Calculated properties

Q: What does r2SCAN+rVV10 give for a free-standing (-101) film of 8 cation layers cut from monoclinic (P21/c) ZrO2 (with 1 × (O replaced by NH) on each face per 35 Å² cell) (remark: not checked against measurements; sensitive to the arrangement of H)?
A: The magnitude of the vacuum potential step across the slab is 0.00 eV and the shift in bulk-based ionization potential from the bare-slab value (averaged over both surfaces) is -0.35 eV.

Task: estimate the r2SCAN+rVV10 result for a free-standing HfO₂ slab (parent phase: tetragonal P42/nmc, orientation: (112), cation layers: 8) (HF adsorbed on both surfaces at 3 per 36 Å² each, indexed to lattice parameters 3.6, 3.6 and 5.2 Å) (remark: not checked against measurements; it may have no barrier to the lower form; sensitive to the arrangement of H; only metastable).
Answer: magnitude of the vacuum potential step across the slab 0.01 eV and shift in bulk-based ionization potential from the bare-slab value (averaged over both surfaces) 1.66 eV